Computed values

When the (10-14) face of W₂O₇ (space group No. 146) is calculated with r²SCAN, the γ_surf is 0.52 J/m².
We ran r2SCAN+rVV10 on the (010) face of In₂SiS₃ (space group No. 2) and found that its γ_surf is 0.19 J/m².
We ran r²SCAN on the (130) face of K₃Er₂RhS₆ (space group No. 12) and found that its γ_surf is 0.61 J/m².
When the (11-21) face of MnFeSi (space group No. 189) is calculated with r²SCAN, the γ_surf is 1.95 J/m².
We ran r2SCAN+rVV10 on the (019) surface of Ni2Mn2Th5N9 (space group Immm) and found that its γ_surf is 1.82 J/m².
When the (331) face of Zr₆Pd₁₆Zn₇ (space group No. 225) is calculated with r²SCAN, the γ_surf is 1.57 J/m².
We ran r²SCAN on the (0001) face of Sc₃TaC₂NBr (space group No. 186) and found that its γ_surf is 0.21 J/m².
We ran r²SCAN on the (110) face of Zr₄As₃ (space group No. 220) and found that its γ_surf is 1.62 J/m².
We ran r²SCAN on the (10-11) face of Ti₆NbV₇S₂₆ (space group No. 147) and found that its γ_surf is 0.37 J/m².
We ran r²SCAN on the (001) surface of HfCoAuZn (space group I-4m2) and found that its γ_surf is 2.01 J/m².
We ran r2SCAN+rVV10 on the (001) surface of K2PbSnBr2Cl4 (space group P1) and found that its γ_surf is 0.22 J/m².
We ran r2SCAN+rVV10 on the (310) face of Ag₂Te₂S (space group No. 12) and found that its γ_surf is 0.33 J/m².
We ran r²SCAN on the (11-2) surface of Zn7Ge(SH)8Cl8 (space group P1) and found that its γ_surf is 0.23 J/m².
When the (001) face of ScTi₃C₃N (space group No. 129) is calculated with r²SCAN, the γ_surf is 1.22 J/m².
We ran r2SCAN+rVV10 on the (100) surface of SnP2N4 (space group Cmm2) (remark: may be polar) and found that its γ_surf is 1.59 J/m².
When the (107) face of V₅Mn₄Fe₂ (space group No. 139) is calculated with r²SCAN, the γ_surf is 2.51 J/m².
We ran r²SCAN on the (102) surface of TbS2 (space group P21/c) and found that its γ_surf is 0.69 J/m².
We ran r2SCAN+U+rVV10 on the (01-1) surface of TiVO4(OH) (space group P-1) and found that its γ_surf is 0.75 J/m².
We ran r2SCAN+rVV10 on the (001) surface of Rh4GaGeAs2 (space group Pm) and found that its γ_surf is 1.85 J/m².
We ran r²SCAN on the (211) surface of TiTc (space group Pm-3m) and found that its γ_surf is 2.84 J/m².
When the (110) surface of AgInGeSe2S2 (space group C2) is calculated with r²SCAN (remark: may be polar), the γ_surf is 0.46 J/m².
When the (111) face of PdHf₇O₁₆ (space group No. 9) is calculated with r²SCAN (remark: may be polar), the γ_surf is 1.72 J/m².
We ran r²SCAN on the (01-12) face of CuBe₃AlO₅ (space group No. 160) (remark: may be polar) and found that its γ_surf is 1.63 J/m².
When the (10-10) face of calcium monoselenide (space group No. 194) is calculated with r²SCAN, the γ_surf is 0.62 J/m².
We ran r2SCAN+rVV10 on the (40-1) surface of SrCaN (space group C2/m) and found that its γ_surf is 0.69 J/m².
We ran r²SCAN on the (010) face of β-gallium sesquiselenide (space group No. 9) and found that its γ_surf is 0.38 J/m².
We ran r²SCAN on the (310) surface of CsSiAsTe (space group P-43m) and found that its γ_surf is 0.11 J/m².
When the (001) face of Li₈HgSn₁₁Br₃₂ (space group No. 12) is calculated with r²SCAN (remark: may be polar), the γ_surf is 0.14 J/m².
We ran r2SCAN+rVV10 on the (112) face of Ca₅Ag₂Sb (space group No. 140) and found that its γ_surf is 0.74 J/m².
When the (103) face of MnTh₂N₃ (space group No. 71) is calculated with r2SCAN+rVV10, the γ_surf is 1.58 J/m².
We ran r²SCAN on the (100) surface of Ra2InPaO6 (space group Fm-3m) and found that its γ_surf is 1.01 J/m².
When the (010) face of CdAl₁₆Sn₇O₃₂ (space group No. 6) is calculated with r²SCAN, the γ_surf is 0.95 J/m².